DFT results

ScGaTe3 [Pnma, No. 62] | r2SCAN+rVV10 shifted to the HSE06 gap | refractive index for 589 nm light polarised parallel to the a-axis 3.61 | refractive index n along [010] at λ = 589 nm 3.54 | c-axis refractive index at 589 nm 3.58
C15H12Ag2N4O6S [P-1] | r2SCAN+rVV10 shifted to the HSE06 gap | principal refractive index at 589 nm (29° from a) 1.65 | refractive index at 589 nm at 14° to the c axis 2.01 | refractive index n at 28° from [010] (λ = 589 nm) 2.04
Ba2PaP3 [C2/m, No. 12] | r2SCAN+rVV10 shifted to the HSE06 gap | refractive index n along [010] at λ = 589 nm 3.62 | refractive index at 589 nm for light polarized nearly perpendicular to the ab plane 3.59 | principal refractive index at 589 nm (7° from a) 3.99
Fr2K3H5 [C2/m, No. 12] | r2SCAN+rVV10 shifted to the HSE06 gap | refractive index at 589 nm at 11° to the c axis 1.75 | principal refractive index at 589 nm (25° from a) 1.75 | refractive index n along [010] at λ = 589 nm 1.76
K2RuCl4F2 [C2/m] | r2SCAN shifted to the HSE06 gap | principal refractive index at 589 nm (50° from a) 1.75 | refractive index at 589 nm at 39° to the c axis 1.93 | refractive index n along [010] at λ = 589 nm 1.94
UO2Br2 [Pnma, No. 62] | r2SCAN shifted to the HSE06 gap | refractive index for 589 nm light polarised parallel to the a-axis 2.16 | refractive index n along [010] at λ = 589 nm 2.73 | c-axis refractive index at 589 nm 2.15
SrCr2O7 [P42/nmc] | r2SCAN shifted to the HSE06 gap | refractive index perpendicular to the c axis at 589 nm 2.15 | c-axis refractive index at 589 nm 2.11
Rb2TcI4Br2 [C2/m, No. 12] | r2SCAN+rVV10 shifted to the HSE06 gap | principal refractive index at 589 nm (11° from a) 2.41 | refractive index n along [010] at λ = 589 nm 2.71 | refractive index at 589 nm at 54° to the c axis 2.78
Na4BaSb2 [R-3m, No. 166] | r2SCAN+rVV10 shifted to the HSE06 gap | refractive index perpendicular to the c axis at 589 nm 4.32 | c-axis refractive index at 589 nm 4.39
PbCd2F6 [C2/m, No. 12] | r2SCAN shifted to the HSE06 gap | refractive index for 589 nm light polarised parallel to the a-axis 1.60 | refractive index n along [010] at λ = 589 nm 1.61 | n(589 nm, E ⊥ ab) 1.62
Ag2Cr2SiS6 [C2/m] | r2SCAN shifted to the HSE06 gap | c-axis refractive index at 589 nm 2.79 | refractive index n along [010] at λ = 589 nm 2.96 | n(589 nm) for E ⊥ bc 2.96
Ba6P3N [R-3, No. 148] | r2SCAN+rVV10 shifted to the HSE06 gap | refractive index perpendicular to the c axis at 589 nm 3.06 | c-axis refractive index at 589 nm 2.97
Na3MgIn3Br8 [R-3m] | r2SCAN+rVV10 shifted to the HSE06 gap | refractive index perpendicular to the c axis at 589 nm 2.02 | c-axis refractive index at 589 nm 2.12
Na2PdSe2 [Immm, No. 71] | r2SCAN shifted to the HSE06 gap | refractive index for 589 nm light polarised parallel to the a-axis 3.94 | refractive index n along [010] at λ = 589 nm 4.17 | c-axis refractive index at 589 nm 2.16
C14H10BrNS [P-1, No. 2] | r2SCAN+rVV10 shifted to the HSE06 gap | refractive index n at 20° from [010] (λ = 589 nm) 1.81 | refractive index at 589 nm at 30° to the c axis 1.99 | principal refractive index at 589 nm (27° from a) 2.04
RaSi(PO4)2 [C2/m, No. 12] | r2SCAN shifted to the HSE06 gap | principal refractive index at 589 nm (9° from a) 1.64 | refractive index n along [010] at λ = 589 nm 1.65 | refractive index at 589 nm for light polarized nearly perpendicular to the ab plane 1.67
NaTlPb2Cl6 [R3, No. 146] | r2SCAN shifted to the HSE06 gap + SOC | refractive index perpendicular to the c axis at 589 nm 2.10 | c-axis refractive index at 589 nm 2.06
C18H12F4MnN2O6 [P-1] | r2SCAN+rVV10 shifted to the HSE06 gap | principal refractive index at 589 nm (22° from a) 1.57 | refractive index at 589 nm at 32° to the c axis 1.85 | refractive index n at 29° from [010] (λ = 589 nm) 1.89
SrGaAlS4 [P4/nbm, No. 125] | r2SCAN shifted to the HSE06 gap | refractive index perpendicular to the c axis at 589 nm 2.17 | c-axis refractive index at 589 nm 2.29
Mg3Sb2 [R-3c] | r2SCAN shifted to the HSE06 gap + SOC | refractive index perpendicular to the c axis at 589 nm 4.06 | c-axis refractive index at 589 nm 4.15
CsICl4 [C2/c, No. 15] | r2SCAN+rVV10 shifted to the HSE06 gap | refractive index at 589 nm at 12° to the c axis 1.96 | refractive index n along [010] at λ = 589 nm 2.06 | principal refractive index at 589 nm (19° from a) 2.31
K4Tc2OCl10 [I4/mmm, No. 139] | r2SCAN+rVV10 shifted to the HSE06 gap | refractive index perpendicular to the c axis at 589 nm 1.91 | c-axis refractive index at 589 nm 2.15
KCuZrS3 [Cmcm, No. 63] | r2SCAN shifted to the HSE06 gap | refractive index for 589 nm light polarised parallel to the a-axis 2.98 | refractive index n along [010] at λ = 589 nm 2.66 | c-axis refractive index at 589 nm 3.27
RbTlSe2 [I4/mcm, No. 140] | r2SCAN+rVV10 shifted to the HSE06 gap | refractive index perpendicular to the c axis at 589 nm 3.01 | c-axis refractive index at 589 nm 3.28
Ge2TeSe [R3m, No. 160] | r2SCAN+rVV10 shifted to the HSE06 gap | refractive index perpendicular to the c axis at 589 nm 4.88 | c-axis refractive index at 589 nm 4.00
InTa2F11 [Ibam, No. 72] | r2SCAN shifted to the HSE06 gap | refractive index for 589 nm light polarised parallel to the a-axis 1.56 | refractive index n along [010] at λ = 589 nm 1.61 | c-axis refractive index at 589 nm 1.61
NaCuCdSe2 [P2/c] | r2SCAN shifted to the HSE06 gap | refractive index n along [010] at λ = 589 nm 2.50 | principal refractive index at 589 nm (35° from a) 2.61 | refractive index at 589 nm at 47° to the c axis 2.66
Sr2YGaTe5 [Cmc2_1, No. 36] | r2SCAN+rVV10 shifted to the HSE06 gap | refractive index for 589 nm light polarised parallel to the a-axis 3.13 | refractive index n along [010] at λ = 589 nm 2.95 | c-axis refractive index at 589 nm 3.07
Sr2MgSnO5 [Cmc2_1, No. 36] | r2SCAN shifted to the HSE06 gap | refractive index for 589 nm light polarised parallel to the a-axis 1.92 | refractive index n along [010] at λ = 589 nm 1.91 | c-axis refractive index at 589 nm 1.85
YAsS4 [P-1, No. 2] | r2SCAN+rVV10 shifted to the HSE06 gap | refractive index at 589 nm at 31° to the c axis 2.40 | refractive index n at 25° from [010] (λ = 589 nm) 2.51 | index of refraction at 589 nm approximately perpendicular to the bc-plane 2.63
BaAg2(CO3)2 [P-3, No. 147] | r2SCAN+rVV10 shifted to the HSE06 gap | refractive index perpendicular to the c axis at 589 nm 1.80 | c-axis refractive index at 589 nm 1.66
In2TeO6 [P321] | r2SCAN shifted to the HSE06 gap | refractive index perpendicular to the c axis at 589 nm 1.99 | c-axis refractive index at 589 nm 1.96